First-principles data

Within DFT (r2SCAN), Co₂LiSi [#225] is found to have an E_form of -0.3 eV atom⁻¹.